{"formula": "ZrTaN", "sg": "P4/nmm", "case": "(110) surface plane", "xc": "r2SCAN+rVV10", "γ_surf [J m⁻²]": 2.33}